{"compound": "tetragonal CaZnAl", "space_group": "P4/nmm", "method": "DFT-LDA", "theoretical E_g [eV]": 0.0}
{"compound": "rhombohedral In3Ga2P2Sb3", "space_group": "R3m", "system": "under uniaxial strain of -0.5% in the [0001] direction", "method": "HSE06 hybrid DFT", "theoretical E_g [eV]": 0.0}